Simulation summary

[LDA (VWN)] ThScAs2 (P4/mmm, no. 123) (remark: doubtful: it includes the strain energy of another functional's geometry): mixing energy relative to ThAs and ScAs in the Fm-3m structure = 113.5 meV/atom